First-principles data

ZnBe₂Te₃ (Cc)
functional: the study of doping limits (r²SCAN, against HSE06's band edges)
n-type doping limit below the conduction-band bottom: 0.87 eV
p-type doping limit above the valence-band top: -0.80 eV
lower doping limit: -0.80 eV